Simulation summary

α-Si3N4 [P31c], Ce_Si defect, on the 6c site with 4 N neighbours at a mean 1.74 Å by HSE06 (remark: this charge state isn't settled) => shortest Ce–N bond length, q = -2 2.38 Å, displacement of Ce from the lattice site in charge state -2 2.25 Å